First-principles data

[optB88-vdW//rev-vdW-DF2] surface reaction SiH2OC(CF3)(CHC(CF3)(O))(ads) → hfac(ads) + SiH2(ads) on Ir(111), hfac: hexafluoroacetylacetonate (remark: the same calculation in rev-vdW-DF2 missed its lab check; a pose with a barely broken bond is lower; further bonds break past the saddle): transition-state energy relative to the adsorbed reactant = 0.70 eV
[RPBE//rev-vdW-DF2] scission of surface-bound Al(CH2CHCH2)Cl2 into surface-bound AlCl2 and CH2CHCH2 on the Al/Rh termination of RhAl(110): transition-state energy relative to the adsorbed reactant = 0.36 eV, transition-state level on the energy profile, with the gas-phase reactant as zero = -0.73 eV